Calculated properties

4H-decorated Si vacancy near the Si3N4/Si(001) interface, 1.2 Å deep in Si, measured from interface 1 by HSE06 (remark: one site in one model; includes a wider rearrangement of the stack; its rebonding leaves an atom further out short of a bond; not checked against measurements) -> binding energy (positive if bound) relative to 4 separate atoms of interstitial H 8.5 Å into the Si (Fermi level at the VBM of Si) 5.23 eV